* Ca2Pt2Cd (Immm): PBEsol + Boltzmann transport (remark: the same calculation in r2SCAN missed its lab check) ρ_ph along the a axis at 295 K 8.52 μΩ cm, electrical resistivity due to phonon scattering at 295 K, current along b 10.7 μΩ cm, phonon-limited electrical resistivity along c at 295 K 13.4 μΩ cm, direction-averaged phonon-limited resistivity at 295 K 10.5 μΩ cm
* AlAu2Sc (#225): r2SCAN + Boltzmann transport (remark: this method missed its lab check; the phonons aren't converged; the lattice has imaginary phonons at 295 K in one or more functionals) intrinsic (phonon-limited) resistivity ρ at 295 K 42.4 μΩ cm, intrinsic (phonon-limited) resistivity ρ at 373 K 52.6 μΩ cm
* rock-salt CTa (#225): r2SCAN + SOC + Boltzmann transport (remark: the same calculation in r2SCAN missed its lab check; the phonons aren't converged) intrinsic (phonon-limited) resistivity ρ at 295 K 22.2 μΩ cm, intrinsic (phonon-limited) resistivity ρ at 373 K 28.6 μΩ cm
* B4Co2Mo (#71): RPBE + Boltzmann transport (remark: the same calculation in r2SCAN missed its lab check) ρ_ph along the a axis at 295 K 11.7 μΩ cm, electrical resistivity due to phonon scattering at 295 K, current along b 9.95 μΩ cm, phonon-limited electrical resistivity along c at 295 K 15.8 μΩ cm, direction-averaged phonon-limited resistivity at 295 K 12.0 μΩ cm
* AlLuSi (#63): r2SCAN + SOC + Boltzmann transport (remark: the same calculation in r2SCAN missed its lab check) ρ_ph along the a axis at 295 K 10.5 μΩ cm, electrical resistivity due to phonon scattering at 295 K, current along b 26.1 μΩ cm, phonon-limited electrical resistivity along c at 295 K 13.6 μΩ cm, direction-averaged phonon-limited resistivity at 295 K 14.5 μΩ cm
* CoO2Pt (#166): RPBE + Boltzmann transport (remark: the same calculation in r2SCAN missed its lab check) ρ_ph along the a axis at 295 K 3.13 μΩ cm, phonon-limited electrical resistivity along c at 295 K 954 μΩ cm, direction-averaged phonon-limited resistivity at 295 K 4.68 μΩ cm